First-principles data

r2SCAN+U run on Ag₃Ni₂RhO₆ (silver nickel rhodium oxide) (C2/m) finished: Ag 4d partial density of states at the Fermi level per eV per Ag atom = 0.16, Ni 3d partial density of states at the Fermi level per eV per Ni atom = 0.29, Rh 4d partial density of states at the Fermi level per eV per Rh atom = 0.99, O 2p partial density of states at the Fermi level per eV per O atom = 0.35